First-principles data

Q: What does PBE0-D3(BJ)//ωB97X-D3(BJ) give for the encounter complex for gas-phase conversion of TaH2I3 and BH3 into TaH3I2 and BH2I by ligand exchange (spin singlet) (remark: not checked against measurements)?
A: The H − H(separated reactants) at 298 K is -193.5 kJ/mol.

Q: What does r²SCAN give for In migration by the vacancy mechanism in cubic Y2O3 [Ia-3] (path: the lowest for long-range travel, on Y's site, paired with a vacancy of Y, charge -3) (remark: a rival form or path lies close; not checked against measurements)?
A: The lowest eigenvalue of the saddle-point elastic dipole tensor relative to the orientation-averaged ground state (positive for lattice expansion) is -10.2 eV, the second-largest eigenvalue of the migration dipole tensor P_sad − ⟨Pgs⟩, ground state averaged over its orientations, positive sign for dilation is -1.0 eV and the ΔP_max, largest principal elastic dipole of the transition state after subtracting the orientation-averaged ground-state dipole (positive for dilatation of the crystal) is 10.2 eV.

Task: estimate the LAK on r2SCAN geometries result for an In atom (with a share of the trapped electrons; neighbours O at 2.16, 2.25, 2.25 and 2.27 Å; nearest metal In at 2.86 Å; 1.89 Å from the defect) at an O vacancy holding one H (charge -1; as H on metal; the missing O was bonded to 3 In and 1 Ga; nearest metals In at 1.9 Å, Ga at 2.1 Å, In at 2.1 Å, In at 2.6 Å and In at 3.3 Å) in amorphous oxide of In and Ga in the atomic ratio 2:1 (remark: such values missed their lab check, which had only other elements; a learned potential made the glass; the structure isn't a minimum in HSE06; it may ionize in a larger cell; metals trap two of the electrons, and in HSE06 such forms are almost never as stable as charge +1).
Answer: ¹¹⁵In quadrupolar coupling constant C_Q 132 MHz and quadrupolar asymmetry 0.77

Q: What does HSE06 on r2SCAN+rVV10 geometries give for a PtSSe (S-Pt-Se from the bottom) on PtS2 bilayer in AbC BcA stacking (sites labeled bottom to top, uppercase for anions and lowercase for cations, strained to the same lattice parameter) (remark: not checked against measurements)?
A: The calculated bandgap is 1.8 eV.

Task: estimate the LAK on r2SCAN geometries result for an H atom (of a hydroxyl; nearest O at 0.970 and 2.23 Å; its O has Ga at 1.87 Å (which has 5 O), Ga at 2.03 Å (4 O)) at interstitial H (charge -1; as a hydroxyl; nearest metals Ga at 2.4 Å, Ga at 2.6 Å, Ga at 2.7 Å, Zn at 3.0 Å and Ga at 3.2 Å) in amorphous oxide of Ga and Zn in the atomic ratio 5:1 (remark: such values missed their lab check, which had only other elements; a learned potential made the glass; metals trap two of the electrons).
Answer: ²H quadrupole coupling constant C_Q 0.281 MHz and quadrupolar asymmetry 0.07

Q: What does r²SCAN give for dissolved In in Mo3Si [Pm-3n] (rich limits set by the pure elements or spontaneous vacancies, ignoring other compounds) (remark: this method missed its lab check; this route is in doubt)?
A: The equilibrium Ea for Mo-vacancy-assisted diffusion from the ground-state site, Mo-rich is 6.61 eV and the activation energy for Mo-vacancy-mediated diffusion at equilibrium under Si-rich conditions, referenced to the most stable site is 4.41 eV.

Q: What does RPBE//rev-vdW-DF2 give for H2O2 adsorbed on Rh(111) precovered with 3.0 PF3 per nm² (1.01 nm² cell) (remark: the same calculation in rev-vdW-DF2 missed its lab check on clean surfaces)?
A: The adsorption energy E_ads (negative = bound) is -0.05 eV.

Q: What does r²SCAN give for an In atom (bonded to 6 O; 3.88 Å from the defect) at an O vacancy holding two H (charge +2; as one H on metal and a hydroxyl; the missing O was bonded to 1 In and 2 Zn; nearest metals Zn at 1.9 Å, Zn at 2.0 Å, In at 2.1 Å, In at 3.3 Å and Ga at 3.4 Å) in amorphous In-Ga-Zn oxide (In:Ga:Zn = 3:1:2) (remark: such values missed their lab check, which had only other elements; a learned potential made the glass)?
A: The ¹¹⁵In quadrupolar coupling constant C_Q is -113 MHz and the quadrupolar asymmetry is 0.51.